DFT results

According to r2SCAN + Landauer transport, interstitial B at the Σ3 (112)[1$\bar{1}$0] symmetric tilt grain boundary in CsCl-type NiAl (solute coverage 2.49 atoms/nm²) (remark: this method missed its lab check on pure metals' clean boundaries; may not be converged) has a segregation-induced change in GB specific resistance of 0.163 fΩ m², a resistance–area product (RA) of 0.454 fΩ m², a R̄ of 32.2 % and a Landauer–Büttiker conductance per unit area of 0.7097 ×10¹⁵ S/m².

According to PBEsol + Landauer transport, Zn solute at the (11$\bar{2}$2)[1$\bar{1}$00] STGB in hcp Ru (substitutional at Ru site, 1.06 solute atoms/nm²) (remark: the same calculation in r2SCAN missed its lab check on pure metals' clean boundaries; may not be converged) has a segregation-induced change in GB specific resistance of 0.084 fΩ m², a resistance–area product (RA) of 0.478 fΩ m², a R̄ of 44.4 % and a Landauer–Büttiker conductance per unit area of 0.9298 ×10¹⁵ S/m².

According to LDA + Landauer transport, Mn-decorated Σ3 (111)[1$\bar{1}$0] STGB of BCC Mo (substitutional at Mo site, 2.91 solute atoms/nm²) (remark: the same calculation in r2SCAN missed its lab check on pure metals' clean boundaries; what a magnetic solute adds depends strongly on the functional; the functionals differ on the solute's moment; may not be converged; its magnetic state is unsure) has a segregation-induced change in GB specific resistance of 0.050 fΩ m², a resistance–area product (RA) of 0.808 fΩ m², a R̄ of 50.6 % and a Landauer–Büttiker conductance per unit area of 0.6261 ×10¹⁵ S/m².

At the PBEsol + Landauer transport level, O at the Σ27 (115)[1-10] symmetric tilt grain boundary in fcc Cu (solute in interstitial positions, 1.0 per nm² of boundary area) (remark: the same calculation in r2SCAN missed its lab check on pure metals' clean boundaries; may depend on the cell's size; may not be converged; the boundary changed form in its last relaxation) shows a segregation-induced change in GB specific resistance of 0.111 fΩ m², a resistance–area product (RA) of 0.233 fΩ m², a R̄ of 20.8 % and a Landauer–Büttiker conductance per unit area of 0.8961 ×10¹⁵ S/m².

At the LAK + Landauer transport level, S on the Si site at the (111) twin boundary in MnP-type NiSi (solute coverage 0.88 atoms/nm²) (remark: the same calculation in r2SCAN missed its lab check on pure metals' clean boundaries; may not be converged) shows a segregation-induced change in GB specific resistance of 0 fΩ m², a resistance–area product (RA) of 1.62 fΩ m², a R̄ of 49.6 % and a Landauer–Büttiker conductance per unit area of 0.3059 ×10¹⁵ S/m².

At the LAK + Landauer transport level, a symmetric Σ5 [001] tilt grain boundary on the (310) plane of CsCl-type RuAl containing Zn in place of Ru (solute coverage 1.18 atoms/nm²) (remark: the same calculation in r2SCAN missed its lab check on pure metals' clean boundaries; may not be converged) shows a segregation-induced change in GB specific resistance of -0.23 fΩ m², a resistance–area product (RA) of 2.34 fΩ m², a R̄ of 75.3 % and a Landauer–Büttiker conductance per unit area of 0.3213 ×10¹⁵ S/m².

At the r2SCAN + Landauer transport level, Ta at the Σ11 (113)[1-10] symmetric tilt grain boundary in fcc Ir (substituting for Ir, 2.72 solute atoms per nm²) (remark: this method missed its lab check on pure metals' clean boundaries; may not be converged) shows a segregation-induced change in GB specific resistance of 0.15 fΩ m², a resistance–area product (RA) of 0.435 fΩ m², a R̄ of 47.0 % and a Landauer–Büttiker conductance per unit area of 1.080 ×10¹⁵ S/m².

At the r2SCAN + Landauer transport level, interstitial N at the (211) twin boundary in θ-CuAl2 (2.71 solute atoms per nm²) (remark: this method missed its lab check on pure metals' clean boundaries; may include another fault beside the boundary; may not be converged) shows a segregation-induced change in GB specific resistance of 0.117 fΩ m², a resistance–area product (RA) of 1.03 fΩ m², a R̄ of 49.5 % and a Landauer–Büttiker conductance per unit area of 0.4801 ×10¹⁵ S/m².

According to LAK + Landauer transport, S on Ti sites of the (011) twin boundary in the C54 polymorph of TiSi$_{2}$ (3.53 solute atoms per square nanometre, a-axis shortest, c-axis longest) (remark: the same calculation in r2SCAN missed its lab check on pure metals' clean boundaries; may not be converged) has a segregation-induced change in GB specific resistance of 1.19 fΩ m², a resistance–area product (RA) of 2.01 fΩ m², a R̄ of 55.3 % and a Landauer–Büttiker conductance per unit area of 0.2753 ×10¹⁵ S/m².

At the LAK + Landauer transport level, L12 Al$_{3}$Sc Σ5 (210)[001] STGB containing Mg substituted for Al (solute coverage 2.68 atoms/nm²) (remark: the same calculation in r2SCAN missed its lab check on pure metals' clean boundaries; may not be converged) shows a segregation-induced change in GB specific resistance of 0.26 fΩ m², a resistance–area product (RA) of 1.83 fΩ m², a R̄ of 51.2 % and a Landauer–Büttiker conductance per unit area of 0.2805 ×10¹⁵ S/m².

According to LAK + Landauer transport, H at the Σ11 (113)[1$\bar{1}$0] STGB in fcc Rh (solute in interstitial positions, 8.35 per nm² of boundary area) (remark: the same calculation in r2SCAN missed its lab check on pure metals' clean boundaries) has a segregation-induced change in GB specific resistance of 0.040 fΩ m², a resistance–area product (RA) of 0.226 fΩ m², a R̄ of 35.1 % and a Landauer–Büttiker conductance per unit area of 1.548 ×10¹⁵ S/m².